Calculated properties

Y2Pt4CdGa (P-3m1); OFR2; volume 19.0 Å³ per atom
AlGaS2Se (Cm); HSE06; volume 22.9 Å³ per atom